First-principles data

formula, space group, system, theory, remark, result
PtNi4Cu5, P4/mmm, -, GGA-PBEsol, doubtful, electronic density of states near the Fermi level (within about 0.2 eV) 1.105 states/eV per atom; spin polarization near the Fermi level -50.19 %
WC-type MoN, P-6m2, -, optB88-vdW, -, electronic density of states near the Fermi level (within about 0.2 eV) 0.572 states/eV per atom; average Fermi velocity 5.993 10⁵ m/s; relative total energy (P63mc phase taken as zero) 98.73 meV per atom
TaHf2NbGe4, Pmmm, +1.2% biaxial strain in the (001) plane, GGA-PBEsol, -, electronic density of states near the Fermi level (within about 0.2 eV) 0.488 states/eV per atom; E(ε) − E(0) 2.371 meV per atom; average in-plane stress (σxx + σyy)/2 (tensile > 0) 2.087 GPa
HfMoSeTe3, P3m1, -, DFT-LDA, -, electronic density of states near the Fermi level (within about 0.2 eV) 0.318 states/eV per atom
Pb2Ga2Te5, P-3m1, -, SCAN, -, electronic density of states near the Fermi level (within about 0.2 eV) 0.242 states/eV per atom
Heusler LuCu2In, -, -, GGA-PBE, -, electronic density of states near the Fermi level (within about 0.2 eV) 0.351 states/eV per atom; average Fermi velocity 7.175 10⁵ m/s; free-carrier plasma energy averaged over all directions 5.188 eV; orientationally averaged ρλ figure of merit 13.81 10⁻¹⁶ Ω m²
HfZr2Ti2N5, R-3m, -, LDA (VWN), -, electronic density of states near the Fermi level (within about 0.2 eV) 0.356 states/eV per atom
InCuOTe, Pmm2, -, WC, -, electronic density of states near the Fermi level (within about 0.2 eV) 0.309 states/eV per atom; average Fermi velocity 4.168 10⁵ m/s
FeCo9, P-6m2, -, WC, -, electronic density of states near the Fermi level (within about 0.2 eV) 0.971 states/eV per atom; spin polarization near the Fermi level -56.90 %; max. atomic spin moment ms 2.242 μ_B
B2 CoAl, Pm-3m, -, GGA-PBE, -, electronic density of states near the Fermi level (within about 0.2 eV) 0.415 states/eV per atom; max. atomic spin moment ms 0.000 μ_B
TaSiC2, P3m1, lattice fixed to that of VSiC2, rSCAN, -, electronic density of states near the Fermi level (within about 0.2 eV) 0.238 states/eV per atom
Ag2CuSn, Pmn21, at 5 GPa, GGA-PBEsol, -, electronic density of states near the Fermi level (within about 0.2 eV) 0.243 states/eV per atom